Computed values

CdZnS2 (space group P-4m2), S on Zn's site, in the growth that favours it most | r2SCAN with HSE06 band edges | formation energy (E_F = E_g/2) 2.05 eV
Cu2HgSiTe3Se (space group Cm), copper-site magnesium (Mg_Cu), defect formation energy minimized over growth conditions | r2SCAN+rVV10 with HSE06 band edges | formation energy (E_F = E_g/2) 0.99 eV
C4H6N7NaO2 (space group P21/c), hydrogen monovacancy (V_H), defect on 4e at 0.49, 0.59, 0.25, at the chemical potentials of the phases the host would decompose to | r2SCAN+rVV10 with HSE06 band edges | formation energy (E_F = E_g/2) 1.18 eV
hafnium disulphide (space group R-3m), sulfur monovacancy (V_S), 6c site at fractional coordinates (0, 0, 0.21), growth optimized for forming this defect | r2SCAN+rVV10 with HSE06 band edges (remark: further charges may be stable) | formation energy (E_F = E_g/2) 1.09 eV
AgZnVO4 (space group I-4), zinc antisite on the silver site (Zn_Ag), reservoirs: phases into which the host would decompose | r2SCAN with HSE06 band edges (remark: further charges may be stable) | formation energy (E_F = E_g/2) 0.95 eV
CdBeTe2 (space group I-42d), interstitial Cd, in the growth that favours it most | r2SCAN+rVV10 with HSE06 band edges | formation energy (E_F = E_g/2) 2.86 eV
Y6TeO12 (space group R-3), oxygen monovacancy (V_O), Wyckoff site 18f, x = 0.03, y = 0.22, z = 0.4, optimal growth conditions for forming this defect | r2SCAN with HSE06 band edges | formation energy (E_F = E_g/2) 1.72 eV
strontium thioaluminate (space group Fddd), aluminum interstitial (Al_i), defect formation energy minimized over growth conditions | r2SCAN with HSE06 band edges | formation energy (E_F = E_g/2) 2.07 eV
Ag3PSe4 (space group Pmn21), lithium in an interstitial position (Li_i), defect formation energy minimized over growth conditions | r2SCAN with HSE06 band edges (remark: further charges may be stable) | formation energy (E_F = E_g/2) 0.83 eV
RuMo2Se4 (space group P-1), selenium-site oxygen (O_Se), 2i site at (0.28, 0.79, 0.78), under the growth conditions most favorable for the defect | r2SCAN with HSE06 band edges | formation energy (E_F = E_g/2) 1.06 eV
alpha-strontium carbodiimide, hydrogen in an interstitial position (H_i), defect formation energy minimized over growth conditions | r2SCAN with HSE06 band edges | formation energy (E_F = E_g/2) 1.86 eV
RbAlSiO4 (space group Pna21), rubidium-site barium (Ba_Rb), defect formation energy minimized over growth conditions | r2SCAN with HSE06 band edges (remark: further charges may be stable) | formation energy (E_F = E_g/2) -1.02 eV
4H-tin(IV) sulfide, sulfur monovacancy (V_S), Wyckoff site 2a, (x, y, z) = (0, 0, 0.12), atomic chemical potentials minimizing the defect formation energy | r2SCAN+rVV10 with HSE06 band edges (remark: further charges may be stable) | formation energy (E_F = E_g/2) 1.14 eV
Rb2Pd3Se4 (space group Fddd), selenium-site oxygen (O_Se), defect formation energy minimized over growth conditions | r2SCAN+rVV10 with HSE06 band edges | formation energy (E_F = E_g/2) 0.94 eV
Ca4P6O19 (space group P-1), hydrogen in an interstitial position (H_i), defect formation energy minimized over growth conditions | r2SCAN with HSE06 band edges | formation energy (E_F = E_g/2) 1.32 eV
RbBaScSi3O9 (space group P21/c), scandium-site thulium (Tm_Sc), defect formation energy minimized over growth conditions | r2SCAN with HSE06 band edges | formation energy (E_F = E_g/2) -0.06 eV
AuGeAs (space group C2), Te on As's site, in the growth that favours it most | r2SCAN with HSE06 band edges | formation energy (E_F = E_g/2) 0.46 eV
Y2MoO3(SeO3)3 (space group P-1), Mg on Y's site, site 2i at 0.27 0.36 0.49, in the growth that favours it most | r2SCAN with HSE06 band edges | formation energy (E_F = E_g/2) 0.95 eV
InAl7N8 (space group Cm), N on In's site, in equilibrium with the phases into which the crystal would decompose | r2SCAN with HSE06 band edges | formation energy (E_F = E_g/2) 6.63 eV
BiSb3O9 (space group P21/m), antimony-site silicon (Si_Sb), 4f site at (0.47, 0.01, 0.7), in equilibrium with the decomposition phases | r2SCAN with HSE06 band edges | formation energy (E_F = E_g/2) 2.24 eV
CaLaAgTe3 (space group P21/m), lanthanum-site magnesium (Mg_La), defect formation energy minimized over growth conditions | r2SCAN+rVV10 with HSE06 band edges | formation energy (E_F = E_g/2) 0.95 eV
La2TiO5 (space group Pnma), O vacancy, site 4c at 0.26 0.25 0.38, in the growth that favours it most | r2SCAN with HSE06 band edges (remark: further charges may be stable) | formation energy (E_F = E_g/2) -2.38 eV
rhombohedral germanium monotelluride, nitrogen in an interstitial position (N_i), defect formation energy minimized over growth conditions | r2SCAN+rVV10 with HSE06 band edges | formation energy (E_F = E_g/2) 2.66 eV
A-type yttrium(III) oxide (space group P-3m1), lithium in an interstitial position (Li_i), defect formation energy minimized over growth conditions | r2SCAN with HSE06 band edges (remark: further charges may be stable) | formation energy (E_F = E_g/2) 0.12 eV